Simulation summary

[r2SCAN meta-GGA] Na2MgZrSe4 [P2/m, #10]: nearest neighbours (Zr–Se) = 2.69 Å, nearest neighbours (Mg–Se) = 2.73 Å, nearest neighbours (Na–Se) = 2.93 Å